With rev-vdW-DF2//r²SCAN+rVV10, we obtain for the reaction Hf(NMe2)4 → C8H23HfN4* + H* (by C-H scission; Hf(NMe2)4 = tetrakis(dimethylamido)hafnium) at a full inhibitor layer of acetic acid (bound by AcOH → C2H3O* + O* + ½ H2; 3.9 per nm²) on bare (110) face of molybdenum (slab cell with a surface area of 1.54 nm²) (remark: not checked against measurements; a product has no bond to the surface, and might desorb) a reaction energy (from the separated reactants to the adsorbed products) of -0.18 eV.

Calculations on CH2C(C)CCHCHC(C)CCHO* → CCHCHC(C)CCHO* + CH2CC* on Ru(0001) with optB88-vdW//rev-vdW-DF2 (remark: not checked against measurements) yield a reaction energy (each species adsorbed separately) of -0.22 eV.